## VNbTi2O8 in Pmmm
PET-OMat-S (machine-learned potential) results
frequency of the lowest Γ-point optical mode (negative values denote imaginary frequencies): -238.0 1/cm

## cubic Rb2SiF6, +1% strain applied along the [001] axis
r2SCAN results
frequency of the lowest Γ-point optical mode (negative values denote imaginary frequencies): 80.10 1/cm
average high-frequency dielectric constant: 1.883
long-wavelength refractive index n_∞ averaged over polarisation directions: 1.372
signed birefringence (n_ε − n_ω): 0.001
lab value: unstrained Rb2SiF6 (Fm-3m): refractive index 1.3534 (at 589 nm)

## Pd2AuBi in Fm-3m
PBEsol results
frequency of the lowest Γ-point optical mode (negative values denote imaginary frequencies): 100.8 1/cm

## MnLi2N2 in P-3m1, -0.75% strain applied along the [1-100] axis
r2SCAN results
frequency of the lowest Γ-point optical mode (negative values denote imaginary frequencies): 326.3 1/cm

## Co4Ni3Cu in Pmmm
EAM (force field) results
frequency of the lowest Γ-point optical mode (negative values denote imaginary frequencies): 146.4 1/cm

## HTaO3 in R-3
PET-MAD-S 1.6+D3(BJ) (machine-learned potential) results
remark: doubtful: it relaxed to a cell whose proportions differ from the given one's by over 8%
frequency of the lowest Γ-point optical mode (negative values denote imaginary frequencies): -1482 1/cm

## MgGeSi2N4 in I-4
PET-OMat-S (machine-learned potential) results
frequency of the lowest Γ-point optical mode (negative values denote imaginary frequencies): 95.78 1/cm

## FeTiLa2O6 in P4/mmm
PET-OMat-S (machine-learned potential) results
frequency of the lowest Γ-point optical mode (negative values denote imaginary frequencies): -74.22 1/cm

## α-quartz SiO2 in P3121, at 10 GPa
non-SCC DFTB (tight binding) results
frequency of the lowest Γ-point optical mode (negative values denote imaginary frequencies): 140.6 1/cm

## TaSiC2 in P63mc
LDA results
frequency of the lowest Γ-point optical mode (negative values denote imaginary frequencies): 64.79 1/cm

## calcite-type ZnCO3
LDA results
frequency of the lowest Γ-point optical mode (negative values denote imaginary frequencies): 152.2 1/cm

## β′-RuNb, -1% strain applied along the [110] axis
SevenNet-0 (machine-learned potential) results
frequency of the lowest Γ-point optical mode (negative values denote imaginary frequencies): -44.16 1/cm

## Ta2HfTi2Si5 in R3m
PET-OMAD-S (machine-learned potential) results
frequency of the lowest Γ-point optical mode (negative values denote imaginary frequencies): 72.19 1/cm

## CaPd2As2 in I4/mmm, -3% biaxial strain in the (001) plane
PBEsol results
frequency of the lowest Γ-point optical mode (negative values denote imaginary frequencies): 69.62 1/cm

## ZrHfPb2O6 in P4/mmm, at 6 GPa
MACE-MPA-0+D3(BJ) (machine-learned potential) results
frequency of the lowest Γ-point optical mode (negative values denote imaginary frequencies): -117.2 1/cm

## GaAlAsSb in P3m1
LDA results
frequency of the lowest Γ-point optical mode (negative values denote imaginary frequencies): 53.21 1/cm